Simulation summary

rev-vdW-DF2 predicts that AlHCl adsorbed on Al/Rh-terminated RhAl(110) (remark: this method missed its lab check; a bond is so stretched that an adsorbate may be little more than its pieces) has a formation energy from bulk Al and gaseous HCl of -2.99 eV.
r²SCAN gives interstitial O next to interstitial O in monoclinic HfO2 (space group P21/c) (charge +1, at a 3-fold site of O, C1 symmetry, local vibrational mode: the highest of 2) a fractional contribution to the kinetic energy of the mode from one oxygen atom located 1.40 Å from the defect oxygen of 0.28, a share of the mode's kinetic energy (on the defect's O with the longer distance to its nearest O) of 0.25, a fractional contribution to the kinetic energy of the mode from one oxygen atom located 1.48 Å from the defect oxygen of 0.24 and a share of the mode's kinetic energy (on the defect's O with the shorter distance to its nearest O) of 0.21.
LDA predicts that Ce-substituted Pca2₁ HfO$_2$, 9.38% of cation sites (all stresses relaxed to zero, one SQS model Hf$_{29}$Ce$_3$O$_{64}$, homogeneous (not domain-wall) switching with polar and spacer layers swapped) (remark: not checked against measurements) has an energy of the polarization-reversed state with respect to the starting state, for a fixed dopant arrangement of -0.1 meV per formula unit and a half of the polarisation reversal 2P_s along the c-axis of 52.1 μC/cm².
scalar-relativistic ωB97M-V gives an isolated system of one neutral vanadium atom and one neutral chromium atom (lowest electronic state found, head-on collision, vs. center-of-mass energy) (remark: not checked against measurements) a minimum internuclear distance at a collision energy of 1000 eV of 0.504 Å and a minimum internuclear distance at a collision energy of 3000 eV of 0.3378 Å.
RPBE + Boltzmann transport with electron-phonon scattering predicts that CsCl-type IrAl (remark: the same calculation in r2SCAN missed its lab check) has a resistivity due to electron-phonon scattering at 295 K of 3.64 μΩ-cm and a phonon-limited electron mean free path at 295 K, calculated as ρλ divided by the phonon-limited resistivity of 62.8 nm.
LAK on r2SCAN geometries gives a Zn atom (bonded to 4 O at 1.95 to 2.02 Å) in a-In-Zn-O (cation ratio In:Zn = 1:2) (pristine structure from quench run 1) (remark: such values missed their lab check; a learned potential made the glass) a C_Q (e²qQ/h) of ⁶⁷Zn of 15.7 MHz.
DD-PBE0 on HSE06 geometries gives a vacancy of C next to interstitial H in C (space group Fd-3m) (charge -2, spin 1/2, about Cs symmetry, nucleus: C with 4 C at 1.54 to 1.56 Å, 2.45 Å from the atom with the most spin, mean of 2 alike) an isotropic HFCC for ¹³C of 25.0 MHz, a b(¹³C) (where A∥ = a + 2b) of 3.13 MHz and a net spin within the atom's Voronoi cell of 0.025 electrons.
HSE06 gives LiIr$_3$ (space group #44) (r2SCAN-optimized geometry with lattice parameters a < c < b) a Sharvin conductance per unit area through the (111) plane of 1.08 ×10¹⁵ S/m².